WC predicts that the (110) surface of WMn2Si [Fm-3m] (10.1 Å film) has a vacuum work function of 4.64 eV.
r2SCAN+SOC predicts that a (110)-oriented surface of Pd<sub>2</sub>AgSb [Fm-3m] (slab thickness = 11.4 Å) has a vacuum work function of 4.62 eV.
vdW-DF2 gives a (110)-oriented surface of Pt<sub>3</sub>Cu [P4/mmm] (slab thickness = 9.7 Å) a vacuum work function of 5.83 eV.
r2SCAN+rVV10 gives a (001)-oriented surface of LuNiAl<sub>2</sub> [Cmcm] (slab thickness = 6.8 Å) a vacuum work function of 4.05 eV.
r2SCAN+D3(BJ)-ATM predicts that a (010)-oriented surface of HfTi<sub>2</sub>Sb [Cmcm] (slab thickness = 10.0 Å) has a vacuum work function of 3.20 eV.
r2SCAN+SOC gives a sheet of Lu2CAt2 [P-3m1] (2 layers) (remark: doubtful) a vacuum work function of 3.85 eV.
GGA-PBEsol predicts that a (11-20)-oriented surface of AgSnBi [R-3m] (slab thickness = 9.0 Å) has a vacuum work function of 4.34 eV.
GGA-PBEsol predicts that a (110)-oriented surface of V<sub>3</sub>Mo<sub>2</sub>Rh [P4/mmm] (slab thickness = 4.3 Å) has a vacuum work function of 4.62 eV.